Compound	System	Functional	Central atom–ligand distance d(Sb–Si) [Å]	Si–Sb–Si angle [°]
gaseous Sb(SiH3)2⁻	singlet, anion of: bis(silyl)antimony	ωB97X-D3(BJ)	2.488	87
gaseous Sb(SiH3)2⁺	singlet, cation of: bis(silyl)antimony	ωB97X-D3(BJ)	2.556	88